| Compound | Space group | Functional | Theoretical smallest direct band-gap energy E_g,dir [eV] |
|---|---|---|---|
| V2LaCaO6 | Pm, no. 6 | HSE06 | 1.75 |